Computed values

According to DFT-HSE06, an interface-adjacent H interstitial in the Al2O3/Al0.25Ga0.75N(0001) heterostructure (5.1 Å into the amorphous Al2O3 from interface 1, the Ga face, (0001), of Al0.25Ga0.75N against Al2O3, bonded to 1 O at charge +1, bonded to 2 Al at charge -1) (remark: one site in one model) has a net spin moment (charge state +1) of 0.00 μB, a length of the H atom's shortest bond, to O (charge state +1) of 0.985 Å and an intrinsic atomic orbital (IAO) charge of the H atom (charge state +1) of 0.37 e.